DFT results

When substitutional Cr solute on the Al site at a coherent (111) twin boundary in Al (aluminium) (Fm3̄m, #225) is calculated with r2SCAN (remark: not checked against measurements; the reference site may not be converged), the segregation energy at the site closest to the fault plane (negative = bound) is 0.033 eV and the ΔE_seg (most favorable site near the fault, negative = segregation favored) is 0.018 eV.